{"compound": "initially bare Cu(100), after adsorbing 15.8 H per nm²", "system": "1.01 nm² cell", "method": "r²SCAN+rVV10", "remark": "a rebuilt layer, which a real surface needn't reach", "avg. Bader partial charge prior to modification, surface Cu binding 3 added H [e]": -0.02, "post-modification mean Bader charge of surface Cu bound to 3 added H [e]": 0.29, "mean Cu–Cu back-bond length before modification, for back bonds that stay intact, surface Cu bonded to 3 of the added H [Å]": 2.501, "average backbond length to Cu after the modification for surface Cu bound to 3 of the added H (intact backbonds only) [Å]": 2.589}
{"compound": "AlN(10-10), with one F on each top Al and one H on each top N, after adsorbing 8.6 HF per nm²", "system": "0.93 nm² cell", "method": "r²SCAN+rVV10", "remark": "a rebuilt layer, which a real surface needn't reach", "pre-modification mean Bader charge, lifted surface Al bonded to 2 added F [e]": 2.53, "final mean Bader charge on lifted surface Al with 2 bonds to added F [e]": 2.62, "mean interatomic distance r(Al–N) in the unmodified structure for back bonds that remain intact when surface Al binds 2 added F and is lifted [Å]": 1.893, "Al–N bond length following modification, averaged over the intact back bonds of raised surface Al bonded to 2 added F [Å]": 1.987}
{"compound": "rearranged model of F-containing a-SiO2 with O replaced at an areal density of 1.4 nm⁻² by 2 F per O", "system": "surface unit cell of 1.45 nm²", "method": "r²SCAN+rVV10", "remark": "one patch of a glass that a learned potential made", "avg. Bader partial charge prior to modification, surface Si binding 1 added F [e]": 3.37, "post-modification mean Bader charge of surface Si bound to 1 added F [e]": 3.38, "mean d(Si–O) of intact back bonds, pre-modification, surface Si receiving 1 added F [Å]": 1.619, "dbb(Si–O), mean over intact back bonds, after modification, surface Si bonded to 1 added F [Å]": 1.606}
{"compound": "HCl-adsorbed hydroxylated β-Ga2O3(010) (5.8 HCl/nm² on a surface with 5.8 terminal and 5.8 bridging OH/nm²)", "system": "surface unit cell of 1.37 nm²", "method": "r²SCAN+rVV10", "remark": "a rebuilt layer, which a real surface needn't reach", "pre-modification mean Bader charge, lifted surface O bonded to 1 added H [e]": -1.25, "final mean Bader charge on lifted surface O with 1 bonds to added H [e]": -1.22}
{"compound": "OH-terminated a-HfO2 (6.7 OH/nm² before exposure) after taking up 5.0 HF/nm²", "system": "surface unit cell of 1.20 nm²", "method": "r²SCAN+rVV10", "remark": "a rebuilt layer, which a real surface needn't reach; one patch of a glass that a learned potential made", "avg. Bader partial charge prior to modification, surface Hf binding 1 added F [e]": 2.70, "post-modification mean Bader charge of surface Hf bound to 1 added F [e]": 2.75, "mean d(Hf–O) of intact back bonds, pre-modification, surface Hf receiving 1 added F [Å]": 2.112, "dbb(Hf–O), mean over intact back bonds, after modification, surface Hf bonded to 1 added F [Å]": 2.124}
{"compound": "rearranged configuration of the OH-covered amorphous InGaZnO4 surface after exchange of 5.2 OH groups per nm² for Br", "system": "surface unit cell of 1.16 nm²", "method": "r²SCAN+rVV10", "remark": "a rebuilt layer, which a real surface needn't reach; one patch of a glass that a learned potential made", "avg. Bader partial charge prior to modification, surface Zn binding 1 added Br [e]": 1.34, "post-modification mean Bader charge of surface Zn bound to 1 added Br [e]": 1.26, "mean d(Zn–O) of intact back bonds, pre-modification, surface Zn receiving 1 added Br [Å]": 2.008, "dbb(Zn–O), mean over intact back bonds, after modification, surface Zn bonded to 1 added Br [Å]": 1.931}
{"compound": "initially bare bixbyite In2O3(111), after adsorbing 5.1 HBr per nm²", "system": "1.78 nm² cell", "method": "r²SCAN+rVV10", "remark": "a rebuilt layer, which a real surface needn't reach", "avg. Bader partial charge prior to modification, surface O binding 1 added H [e]": -1.25, "post-modification mean Bader charge of surface O bound to 1 added H [e]": -1.28, "mean d(O–In) of intact back bonds, pre-modification, surface O receiving 1 added H [Å]": 2.145, "dbb(O–In), mean over intact back bonds, after modification, surface O bonded to 1 added H [Å]": 2.232}
{"compound": "hydroxylated (001) surface of anatase TiO2, carrying 4.7 terminal OH per nm², with 3.1 HF per nm² adsorbed", "system": "surface unit cell of 1.28 nm²", "method": "r²SCAN+rVV10", "avg. Bader partial charge prior to modification, surface O binding 1 added H [e]": -1.17, "post-modification mean Bader charge of surface O bound to 1 added H [e]": -1.24}
{"compound": "Si(110):H, one H on each top Si atom, after substituting F for 7.2 H per nm²", "system": "surface unit cell of 1.25 nm²", "method": "r²SCAN+rVV10", "avg. Bader partial charge prior to modification, surface Si binding 1 added F [e]": 0.67, "post-modification mean Bader charge of surface Si bound to 1 added F [e]": 0.85, "mean Si–Si back-bond length before modification, for back bonds that stay intact, surface Si bonded to 1 of the added F [Å]": 2.346, "average backbond length to Si after the modification for surface Si bound to 1 of the added F (intact backbonds only) [Å]": 2.350}
{"compound": "H/Al(110) with 13.3 H atoms nm⁻² adsorbed on the originally clean surface", "system": "surface unit cell of 0.90 nm²", "method": "r²SCAN+rVV10", "remark": "a rebuilt layer, which a real surface needn't reach", "avg. Bader partial charge prior to modification, surface Al binding 1 added H [e]": 0.00, "post-modification mean Bader charge of surface Al bound to 1 added H [e]": 0.46, "mean Al–Al back-bond length before modification, for back bonds that stay intact, surface Al bonded to 1 of the added H [Å]": 2.807, "average backbond length to Al after the modification for surface Al bound to 1 of the added H (intact backbonds only) [Å]": 2.819}
{"compound": "TiN(111), with a full layer of O in the places of the next N, after adsorbing 3.2 F per nm²", "system": "surface unit cell of 0.93 nm²", "method": "r²SCAN+rVV10", "remark": "a rebuilt layer, which a real surface needn't reach", "pre-modification mean Bader charge, lifted surface Ti bonded to 1 added F [e]": 2.09, "final mean Bader charge on lifted surface Ti with 1 bonds to added F [e]": 2.31, "mean interatomic distance r(Ti–O) in the unmodified structure for back bonds that remain intact when surface Ti binds 1 added F and is lifted [Å]": 1.957, "Ti–O bond length following modification, averaged over the intact back bonds of raised surface Ti bonded to 1 added F [Å]": 1.835}
{"compound": "β-Si3N4(0001) surface with initial F and NH coverages of 6.0 and 6.0 nm⁻², respectively, after uptake of 1.3 HF per nm²", "system": "surface unit cell of 1.50 nm²", "method": "r²SCAN+rVV10", "remark": "a rebuilt layer, which a real surface needn't reach", "pre-modification mean Bader charge, lifted surface N bonded to 1 added H [e]": -2.01, "final mean Bader charge on lifted surface N with 1 bonds to added H [e]": -1.61, "mean interatomic distance r(N–Si) in the unmodified structure for back bonds that remain intact when surface N binds 1 added H and is lifted [Å]": 1.693, "N–Si bond length following modification, averaged over the intact back bonds of raised surface N bonded to 1 added H [Å]": 1.669}
{"compound": "fluorinated (110) face of rutile-phase SnO2 with, per square nanometer, 4.7 terminal and 4.7 bridging fluorine atoms and an additional 3.1 adsorbed HF", "system": "surface unit cell of 1.29 nm²", "method": "r²SCAN+rVV10", "remark": "a rebuilt layer, which a real surface needn't reach; sensitive to the slab's thickness", "avg. Bader partial charge prior to modification, surface O binding 1 added H [e]": -1.30, "post-modification mean Bader charge of surface O bound to 1 added H [e]": -1.27, "mean d(O–Sn) of intact back bonds, pre-modification, surface O receiving 1 added H [Å]": 2.076, "dbb(O–Sn), mean over intact back bonds, after modification, surface O bonded to 1 added H [Å]": 2.084}